According to LAK on r²SCAN geometries, an O atom (bonded to 4 Zn; 3.34 Å from the defect) at an O vacancy with one H 2.2 Å away (charge -1; as H on metal; the missing O was bonded to 2 In and 1 Zn; the metals nearest to the vacant site are Zn at 1.7 Å, In at 1.7 Å, In at 1.9 Å, Zn at 3.1 Å and Zn at 3.5 Å) in amorphous In-Zn-O with In:Zn = 1:1 (remark: such values missed their lab check; a learned potential made the glass; it may ionize in a larger cell; metals trap two of the electrons, and in HSE06 such forms are almost never as stable as charge +1) has a quadrupole coupling C_Q of ¹⁷O of 1.56 MHz.

At the G0W0@ωB97X-D3(BJ)//ωB97X-D3(BJ) level, gaseous OtBu (name: tert-butoxyl radical) (remark: not checked against measurements) shows a binding energy of occupied level 13 (counted from the highest, with levels of like energy grouped) of 15.9 eV, a binding energy of occupied level 14 (counted from the highest, with levels of like energy grouped) of 16.1 eV, a binding energy of occupied level 15 (counted from the highest, with levels of like energy grouped) of 18.4 eV, a binding energy of occupied level 16 (counted from the highest, with levels of like energy grouped) of 22.8 eV, a binding energy of occupied level 17 (counted from the highest, with levels of like energy grouped) of 24.9 eV and a binding energy of occupied level 18 (counted from the highest, with levels of like energy grouped) of 30.2 eV.